Calculated properties

Formula; Space group; Case; Theory; Result
Fe5Sn; Cmmm; -; r2SCAN meta-GGA; "density of states N(E) averaged over approximately EF ± 0.2 eV 0.570 states/eV per atom; spin polarization around the Fermi energy -41.69 %; largest on-site spin moment 2.881 Bohr magnetons"
Na3O4F; I4/mmm; -; AM05; density of states N(E) averaged over approximately EF ± 0.2 eV 0.856 states/eV per atom
ScPtAgIn; F-43m; -; WC; "density of states N(E) averaged over approximately EF ± 0.2 eV 0.516 states/eV per atom; average Fermi velocity 5.717 10⁵ m/s"
LaNiO3; Imma; +0.75% [010]/[001] shear strain; HSE06 hybrid DFT; "density of states N(E) averaged over approximately EF ± 0.2 eV 0.176 states/eV per atom; strain energy 0.190 meV/atom; τ 0.719 GPa"